| compound | system | functional | C_Q(⁷⁵As) [MHz] | net spin within the atom's Voronoi cell [electrons] |
|---|---|---|---|---|
| cubic GaAs | vacancy-oxygen pair (V_Ga–O_As), charge 0, spin 1, about Cs symmetry, nucleus: As with 4 Ga at 2.45 to 2.47 Å, 4.09 Å from the atom with the most spin, mean of 2 alike | DD-PBE0 on HSE06 geometries | 8.82 | 0.038 |